formula  space group  theory  remark  heat of formation [eV atom⁻¹]
Ba₄CaZr₅O₁₅  Cmmm, No. 65  DFT-r2SCAN  -  -3.6
Ba2AsNbO6  P4/mmm  DFT-PBEsol  -  -2.6
WPt2Si3  Pmc21  DFT (LDA)  doubtful: it includes the strain energy of another functional's geometry  -0.6
ordered Ti₀.₅Zr₀.₅N  P-6m2, No. 187  DFT-PBE  -  -1.6
Ga₃SbAs₂  P3m1, No. 156  SevenNet-0 (machine-learned potential)  -  -0.3
Sn₅Si₉  R3m, No. 160  DFT-PBE  doubtful: it includes the strain energy of another functional's geometry  0.2
Sn₂Ge₅C  P3m1, No. 156  DFT (LDA)  doubtful: it includes the strain energy of another functional's geometry  0.3
Ga₃Al₃P₅As  P3m1, No. 156  rSCAN  doubtful: it includes the strain energy of another functional's geometry  -0.6